First-principles data

We ran DD-r2SCAN on B on Al's site next to a vacancy of N in wurtzite AlN (P63mc) (net spin 1 μB at charge 0 and 0 μB at charge -1) (remark: a lower electronic state was found; one vibration describes it poorly; such barriers missed their lab check, and real ones can be far lower) and found that its classical thermal barrier for electron capture from the 1D configuration-coordinate model, starting charge state 0 is 0.02 eV, its non-radiative electron-capture barrier by Marcus theory, starting from charge state 0 is 0.01 eV and its ΔE_b for h⁺ capture (Marcus), initial charge state -1 is 1.99 eV.